Simulation summary

formula; case; theory; lowest Γ-point phonon frequency excluding acoustic modes (imaginary reported as negative) [cm⁻¹]
beta-tungsten; -0.75% biaxial strain in the (001) plane; r²SCAN; 101.2